{"compound": "IrPtGe2", "space_group": "P21/m", "system": "(010) surface, 5.5 Å film", "method": "r²SCAN", "work function Φ [eV]": 4.78}
{"compound": "Zr2HfS3Se3", "space_group": "R3", "method": "rVV10", "electron band mass [m0]": 0.61}
{"compound": "Y3PTe2", "space_group": "P-3m1", "system": "(10-10) slab, 7.1 Å thick", "method": "SCAN+rVV10", "remark": "doubtful: it includes the strain energy of another functional's geometry", "surface energy σ [J/m²]": 1.21}
{"compound": "FeRuSrGe2", "space_group": "I-4m2", "system": "(100) slab, 6.1 Å thick", "method": "GGA-PBEsol", "electronic density of states near the Fermi level (within about 0.2 eV) [states/eV per atom]": 0.780, "spin polarization P close to the Fermi level [%]": -45.21, "highest spin magnetic moment among all atomic sites [μ_B]": 2.336}
{"compound": "CuPt2Mo4Nb", "space_group": "P-4m2", "system": "Ag_Cu center, site fraction 1/4", "method": "MACE-MPA-0 (machine-learned potential)", "ΔE_sub [eV]": 0.74}
{"compound": "YbNi", "space_group": "Pnma", "system": "(010) slab, 5.8 Å thick", "method": "HSE06", "electron affinity χ [eV]": 3.04}
{"compound": "Co3RhMn4", "space_group": "I4/mmm", "system": "(100) slab, 4.0 Å thick", "method": "r²SCAN", "average nearest-neighbor distance [Å]": 2.476, "z_max − z_min of the slab's atomic positions [Å]": 3.024, "shortest interatomic distance [Å]": 2.308}
{"compound": "Al4Cu2Ag", "space_group": "R-3m", "system": "Zn_Al center (next to 12 Al), site fraction 1/16", "method": "r2SCAN+SOC", "remark": "doubtful: it includes the strain energy of another functional's geometry", "ΔE_sub [eV]": 0.11}
{"compound": "SnHgS2", "space_group": "P-3m1", "system": "(10-10) surface, 12.6 Å film", "method": "r²SCAN", "surface energy σ [J/m²]": 0.29}
{"compound": "SnAl2HgO6", "space_group": "R-3", "method": "r²SCAN", "formation energy per atom [eV atom⁻¹]": -2.18}
{"compound": "Si8CGe7", "space_group": "Cm", "method": "GFN1-xTB (tight binding)", "electronic density of states near the Fermi level (within about 0.4 eV) [states/eV per atom]": 0.118}
{"compound": "PdBaGe3", "system": "thin (100)-oriented layer, ~9 Å thick", "method": "GGA-PBEsol", "work function Φ [eV]": 3.77}
{"compound": "Ir4In2EuGe4", "space_group": "I-42m", "method": "r²SCAN", "formation energy per atom [eV atom⁻¹]": -0.56}
{"compound": "W2NbVO10", "space_group": "P4mm", "system": "neutral vanadium-on-W antisite defect, calculated in a cell of 28 atoms", "method": "r²SCAN", "net magnetic moment of the simulation cell (spin only) [μ_B]": 1.099, "highest spin magnetic moment among all atomic sites [μ_B]": 0.672}
{"compound": "Ca2AgIn", "space_group": "Fm-3m", "system": "(110) surface, 7.9 Å film", "method": "HSE06", "remark": "doubtful: it includes the strain energy of another functional's geometry", "surface energy σ [J/m²]": 0.66}
{"compound": "MoWTaP3", "space_group": "R3", "system": "Cr_W center, site fraction 1/4", "method": "HSE06", "ΔE_sub [eV]": 1.28}
{"compound": "MoTaHf2Si2", "space_group": "Pmc21", "method": "SevenNet-l3i5 (machine-learned potential)", "cell volume per atom [Å³/atom]": 17.1}
{"compound": "NiRuWSi3", "space_group": "R3m", "system": "(11-20) slab, 7.8 Å thick", "method": "r²SCAN", "work function Φ [eV]": 4.80}
{"compound": "Fe3La2", "space_group": "P-3m1", "system": "(10-10) slab, 10.5 Å thick", "method": "HISS", "electronic density of states near the Fermi level (within about 0.2 eV) [states/eV per atom]": 0.384, "spin polarization P close to the Fermi level [%]": -5.26, "highest spin magnetic moment among all atomic sites [μ_B]": 2.852}
{"compound": "ordered Cd0.5Hg0.5Se0.5Te0.5", "space_group": "Pmc21", "method": "r²SCAN", "calculated maximum gap around the Fermi energy [eV]": 0.268, "calculated HOMO-LUMO gap [eV]": 0.268}
{"compound": "half-Heusler PdZrGe", "space_group": "F-43m", "method": "MACE-MPA-0+D3(BJ) (machine-learned potential)", "formation energy per atom [eV atom⁻¹]": -0.76}
{"compound": "SrBa2S3", "space_group": "Immm", "method": "PET-MAD-S 1.6 (machine-learned potential)", "remark": "without LO-TO splitting", "top zone-centre optical mode [cm⁻¹]": 213}
{"compound": "Zn3Cu2Ni", "space_group": "P-3m1", "system": "(10-10) slab, 10.6 Å thick", "method": "PET-OMat-S (machine-learned potential)", "surface energy σ [J/m²]": 1.37}
{"compound": "Al2GaBN4", "space_group": "I-4", "method": "r2SCAN+D3(BJ)-ATM", "calculated minimum direct energy gap [eV]": 3.684}